Calculated properties

HSE06 with spin–orbit coupling gives Be₂Ge₂As₃P [C2, #5] an intrinsic electron or hole concentration at 600 K of 1.7e+14 cm⁻³ and an intrinsic electron or hole concentration at 900 K of 2.2e+16 cm⁻³.
HSE06 with spin–orbit coupling predicts that SrYCuSe₂S [Cmcm, #63] has an intrinsic electron or hole concentration at 900 K of 4.5e+14 cm⁻³.
r2SCAN with spin–orbit coupling predicts that Bi₂Sn₄Se₇ [C2/m, #12] (remark: The undoped crystal's own electrons and holes change the coefficient by 10 μV/K or more up to 10²⁰ per cm³ at 300 K, up to 10²⁰ at 600 K and up to 10²¹ at 900 K, and the second set's often at heavier doping and lower temperature too. Those values, of which some even have their sign reversed, hang on the overlap, and on giving electrons and holes the same relaxation time. r2SCAN can close a real gap. HSE06 gives these bands no gap) has an intrinsic electron or hole concentration at 300 K of 3.8e+19 cm⁻³, an intrinsic electron or hole concentration at 600 K of 1.2e+20 cm⁻³ and an intrinsic electron or hole concentration at 900 K of 2.2e+20 cm⁻³.
r2SCAN with spin–orbit coupling gives ScSiSe3 [R-3] (remark: The undoped crystal's own electrons and holes change the coefficient by 10 μV/K or more up to 10¹⁸ per cm³ at 900 K, and the second set's often at heavier doping and lower temperature too. Those values hang on the gap, and on giving electrons and holes the same relaxation time. r2SCAN usually makes a gap too narrow. HSE06 gives these bands a gap of 2.02 eV) an intrinsic electron or hole concentration at 900 K of 9e+16 cm⁻³.
HSE06 hybrid DFT gives rock-salt neodymium(III) nitride an intrinsic electron or hole concentration at 300 K of 2.5e+14 cm⁻³, an intrinsic electron or hole concentration at 600 K of 2.1e+17 cm⁻³ and an intrinsic electron or hole concentration at 900 K of 2.9e+18 cm⁻³.
HSE06 with spin–orbit coupling predicts that niobium monophosphide (NbP) [I4₁md, #109] has an intrinsic electron or hole concentration at 300 K of 3.9e+19 cm⁻³, an intrinsic electron or hole concentration at 600 K of 9.3e+19 cm⁻³ and an intrinsic electron or hole concentration at 900 K of 1.9e+20 cm⁻³.
r2SCAN with spin–orbit coupling gives BaAg2GeSe4 [I222] (remark: The undoped crystal's own electrons and holes change the coefficient by 10 μV/K or more up to 10¹⁸ per cm³ at 600 K and up to 10¹⁹ at 900 K, and the second set's often at heavier doping and lower temperature too. Those values hang on the gap, and on giving electrons and holes the same relaxation time. r2SCAN usually makes a gap too narrow. HSE06 gives these bands a gap of 0.93 eV) an intrinsic electron or hole concentration at 300 K of 2e+15 cm⁻³, an intrinsic electron or hole concentration at 600 K of 3.6e+17 cm⁻³ and an intrinsic electron or hole concentration at 900 K of 2.7e+18 cm⁻³.
HSE06 with spin–orbit coupling gives BiInSe₃ [R3m, #160] an intrinsic electron or hole concentration at 300 K of 3.2e+13 cm⁻³, an intrinsic electron or hole concentration at 600 K of 4.1e+16 cm⁻³ and an intrinsic electron or hole concentration at 900 K of 6.6e+17 cm⁻³.
r2SCAN with spin–orbit coupling gives BiCuSF₂ [Cmcm, #63] an intrinsic electron or hole concentration at 900 K of 9.2e+15 cm⁻³.
HSE06 with spin–orbit coupling gives RhSbAs [P2₁/c, #14] an intrinsic electron or hole concentration at 300 K of 2.6e+14 cm⁻³, an intrinsic electron or hole concentration at 600 K of 3e+17 cm⁻³ and an intrinsic electron or hole concentration at 900 K of 4.7e+18 cm⁻³.
HSE06 with spin–orbit coupling gives Cu3AuS2 [P1] an intrinsic electron or hole concentration at 600 K of 7.5e+14 cm⁻³ and an intrinsic electron or hole concentration at 900 K of 5.5e+16 cm⁻³.
r2SCAN with spin–orbit coupling predicts that As2Se2S [C2/m] (remark: The undoped crystal's own electrons and holes change the coefficient by 10 μV/K or more up to 10¹⁸ per cm³ at 600 K and up to 10¹⁹ at 900 K, and the second set's often at heavier doping and lower temperature too. Those values, of which some even have their sign reversed, hang on the gap, and on giving electrons and holes the same relaxation time. r2SCAN usually makes a gap too narrow. HSE06 gives these bands a gap of 1.08 eV) has an intrinsic electron or hole concentration at 600 K of 4.4e+16 cm⁻³ and an intrinsic electron or hole concentration at 900 K of 1.2e+18 cm⁻³.
r2SCAN with spin–orbit coupling predicts that BaS3 [P21212] (remark: The undoped crystal's own electrons and holes change the coefficient by 10 μV/K or more up to 10¹⁸ per cm³ at 900 K, and the second set's often at heavier doping and lower temperature too. Those values hang on the gap, and on giving electrons and holes the same relaxation time. r2SCAN usually makes a gap too narrow. HSE06 gives these bands a gap of 1.98 eV) has an intrinsic electron or hole concentration at 900 K of 9.1e+16 cm⁻³.
r2SCAN with spin–orbit coupling gives Bi2Ge3Te6 [R3m] (remark: The undoped crystal's own electrons and holes change the coefficient by 10 μV/K or more up to 10²⁰ per cm³ at 300 K, up to 10²⁰ at 600 K and up to 10²⁰ at 900 K, and the second set's often at heavier doping and lower temperature too. Those values, of which some even have their sign reversed, hang on the overlap, and on giving electrons and holes the same relaxation time. r2SCAN can close a real gap. HSE06 gives these bands no gap) an intrinsic electron or hole concentration at 300 K of 3.9e+19 cm⁻³, an intrinsic electron or hole concentration at 600 K of 1.1e+20 cm⁻³ and an intrinsic electron or hole concentration at 900 K of 2.1e+20 cm⁻³.
r2SCAN with spin–orbit coupling predicts that 4H-SnSe2 [P63mc] (remark: The undoped crystal's own electrons and holes change the coefficient by 10 μV/K or more up to 10¹⁸ per cm³ at 600 K and up to 10¹⁹ at 900 K, and the second set's often at heavier doping and lower temperature too. Those values, of which some even have their sign reversed, hang on the gap, and on giving electrons and holes the same relaxation time. r2SCAN usually makes a gap too narrow. HSE06 gives these bands a gap of 1.03 eV) has an intrinsic electron or hole concentration at 600 K of 1.9e+17 cm⁻³ and an intrinsic electron or hole concentration at 900 K of 3.5e+18 cm⁻³.
r2SCAN with spin–orbit coupling predicts that Ba₂Zn₂Bi₂O [P6₃/mmc, #194] (remark: The undoped crystal's own electrons and holes change the coefficient by 10 μV/K or more up to 10¹⁸ per cm³ at 300 K, up to 10¹⁹ at 600 K and up to 10²⁰ at 900 K, and the second set's often at heavier doping and lower temperature too. Those values, of which some even have their sign reversed, hang on the gap, and on giving electrons and holes the same relaxation time. r2SCAN can close a real gap. HSE06 gives these bands a gap of 0.02 eV) has an intrinsic electron or hole concentration at 300 K of 3e+17 cm⁻³, an intrinsic electron or hole concentration at 600 K of 2.9e+18 cm⁻³ and an intrinsic electron or hole concentration at 900 K of 1.1e+19 cm⁻³.